orthorhombic Ba2BeZrS5 (#36) by r2SCAN+rVV10 -> electron effective mass for density of states calculations 0.81 mₑ, effective density of states in the conduction band at 300 K 1.8e+19 cm^-3, energy separation between the two lowest conduction bands 0.20 eV, hole effective mass mp* 2.0 mₑ, mh* (DOS) 3.0 mₑ, valence band effective density of states Nv at 300 K 1.3e+20 cm^-3
monoclinic Ca2Ag3AsO6 (#12) by r2SCAN -> electron effective mass for density of states calculations 0.53 mₑ, effective density of states in the conduction band at 300 K 9.7e+18 cm^-3, energy separation between the two lowest conduction bands 2.95 eV, hole effective mass mp* 1.7 mₑ, mh* (DOS) 2.1 mₑ, valence band effective density of states Nv at 300 K 7.9e+19 cm^-3